First-principles data

* rearranged form of fluorinated monoclinic HfO2(-111), with F, then modified (O replaced by 2 F: 4.6 per nm²), recoil ejection of HfF4 from the surface, collective kick of the HfF$_4$ unit (shared ligands in) along the surface normal, outward, 2 Hf–F and 2 F–Hf bonds to the surface, Hf at −1.26 Å relative to the highest atom, 1.31 nm² cell, 0 K: RPBE on r2SCAN geometries (remark: not checked against measurements) frozen-fragment dissociation energy for loss of neutral HfF$_4$ 3.96 eV
* clean GaAs(110) surface, recoil ejection of Ga from the surface, kick 25° from the outward normal at a random open azimuth to the Ga atom with 3 Ga-As bonds to the surface, 0.66 Å below the highest atom, 1.35 nm² cell at 0 K: DFT-r2SCAN (remark: not checked against measurements) energy required to fully detach neutral Ga without re-optimisation of any atomic positions 5.77 eV
* ($\bar{1}$11) surface of monoclinic ZrO$_2$, originally clean, then Cl-substituted (O replaced by 2 Cl, 3.0 per nm²), recoil ejection of ZrCl from the surface, collective outward-normal kick to ZrCl including bridging ligands, 4 Zr-O, 1 Zr-Cl and 1 Cl-Zr surface bonds, Zr 2.35 Å below the highest atom, 1.33 nm² cell, 0 K: DFT-r2SCAN (remark: not checked against measurements) frozen-fragment dissociation energy for loss of neutral ZrCl 18.77 eV
* (111) surface of aluminum, initially bare, with 4.8 bromine atoms added per square nanometer, recoil ejection of Br from the surface, primary knock-on atom Br in the topmost position, 1 Br–Al bond to the slab, directed along the normal toward vacuum, 0.83 nm² cell, 0 K: RPBE on r2SCAN geometries (remark: the same calculation in r2SCAN missed its lab check on differences between elements' cohesive energies) energy required to fully detach neutral Br without re-optimisation of any atomic positions 3.51 eV
* Br-modified Si(100) (5.1 Br atoms/nm² added to the clean p(2×2) buckled-dimer surface), recoil ejection of Br from the surface, primary knock-on atom Br in the topmost position, 1 Br–Si bond to the slab, directed along the normal toward vacuum, 1.18 nm² cell, 0 K: DFT-r2SCAN (remark: this method missed its lab check on differences between elements' cohesive energies) energy required to fully detach neutral Br without re-optimisation of any atomic positions 3.56 eV
* bare bixbyite In2O3(111), recoil ejection of O from the surface, θ = 25° from the outward normal, φ random over open azimuths, highest atom O with 3 O-In surface bonds, 1.78 nm² cell, T = 0 K: RPBE on r2SCAN geometries (remark: not checked against measurements; not converged with the k-mesh) energy required to fully detach neutral O without re-optimisation of any atomic positions 5.28 eV
* initially bare Ru(0001), then modified (added Cl: 5.3 per nm²), recoil ejection of RuCl from the surface, kick along the outward normal to the group fragment of 1 Ru and 1 Cl as a whole with ligands that it shared with its neighbours, which has 9 Ru-Ru and 2 Cl-Ru bonds to the surface and whose Ru lies 1.96 Å below the highest atom, 0.76 nm² cell at 0 K: RPBE on r2SCAN geometries (remark: the same calculation in r2SCAN missed its lab check on differences between elements' cohesive energies) frozen-atom removal energy (to take neutral fragment of 1 Ru and 1 Cl far away with every atom frozen) 7.37 eV
* Cl/Si$_{0.5}$Ge$_{0.5}$(100)-(2×1) at a coverage of 1 Cl per dimer atom, recoil ejection of SiCl from the surface, kick 25° from the outward normal at a random open azimuth to the group SiCl as a whole, which has 3 Si-Ge bonds to the surface and whose Si lies 2.03 Å below the highest atom, 1.22 nm² cell at 0 K: HSE06 on r2SCAN geometries (remark: not checked against measurements) frozen-fragment dissociation energy for loss of neutral SiCl 5.65 eV
* α-cristobalite SiO2(101) with 2.4 OSiMe3 and 2.4 OH per nm², recoil ejection of Si(CH3)3 from the surface, kick along the outward normal to the group Si(CH3)3 as a whole, which has 1 Si-O bond to the surface and whose Si lies 2.25 Å below the highest atom, 1.63 nm² cell at 0 K: PBEsol on r2SCAN geometries (remark: not checked against measurements) frozen-fragment dissociation energy for loss of neutral Si(CH$_3$)$_3$ 5.99 eV
* (111) surface of copper, initially bare, with 1.5 hydrogen atoms added per square nanometer, recoil ejection of Cu from the surface, outward kick perpendicular to the surface on the Cu atom (9 Cu-Cu plus 1 Cu-H surface bonds, 0.96 Å below the top atom), 0.66 nm² supercell at 0 K: PBEsol on r2SCAN geometries (remark: the same calculation in r2SCAN missed its lab check on differences between elements' cohesive energies) energy required to fully detach neutral Cu without re-optimisation of any atomic positions 5.09 eV
* (10$\bar{1}$0) facet of β-Si$_3$N$_4$, bare before replacement of 2 N by 3 O at 3.0 nm⁻², recoil ejection of Si from the surface, 0 K, 1.32 nm² cell, Si kicked outward along the normal, 2 Si-N and 2 Si-O bonds to the surface, 0.88 Å below the topmost atom: PBEsol on r2SCAN geometries (remark: not checked against measurements) energy required to fully detach neutral Si without re-optimisation of any atomic positions 17.46 eV
* 4H-SiC(0001), with one OH on each top Si atom, recoil ejection of H from the surface, primary knock-on atom H in the topmost position, 1 H–O bond to the slab, directed along the normal toward vacuum, 0.98 nm² cell, 0 K: DFT-r2SCAN (remark: not checked against measurements) energy required to fully detach neutral H without re-optimisation of any atomic positions 5.33 eV
* rearranged form of fluorinated β-Ga2O3(010), with terminal F and bridging F, recoil ejection of O from the surface, 1.37 nm² slab at 0 K, O launched along the outward normal from 3.01 Å below the top atom, 4 bonds to substrate Ga: DFT-r2SCAN (remark: not checked against measurements) energy required to fully detach neutral O without re-optimisation of any atomic positions 8.29 eV
* clean GaP(110) surface, recoil ejection of P from the surface, 1.25 nm² slab at 0 K, P launched along the outward normal from 2.13 Å below the top atom, 4 bonds to substrate Ga: PBEsol on r2SCAN geometries (remark: not checked against measurements) energy required to fully detach neutral P without re-optimisation of any atomic positions 7.31 eV